Computed values

tetragonal SrPbHf2O6 (P4/mmm), on the lattice of SrPbTi2O6 by optB88-vdW => theoretical Eg (direct) 3.592 eV
rhombohedral Li2I3 (R-3c), at 4 GPa by LDA => theoretical energy gap 0.00 eV
Ta2O5 (Cm) by PBEsol => effective mass of electrons 2.38 m₀
GaAlN2 (P3m1) by PBEsol => bulk modulus 196 GPa
Hf2WMo3N6 (P3m1), -1.5% biaxial strain in the (0001) plane by r2SCAN => out-of-plane strain ε⊥ for the (0001) orientation 0.856 %
hexagonal NaZn2 (P6/mmm) by PBEsol (remark: without LO-TO splitting) => maximum zone-center phonon frequency (no LO-TO splitting) 201 cm⁻¹
monoclinic In2Ga3Al3N8 (Pm) by PBEsol (remark: doubtful: it includes the strain energy of another functional's geometry) => formation enthalpy -0.88 eV/atom
orthorhombic Y3Sc3FeSb2 (Amm2), -1% uniaxial strain along [010] by r2SCAN => maximum first-shell Fe–neighbour separation r_max 2.909 Å, average strain perpendicular to the loading direction 0.269 %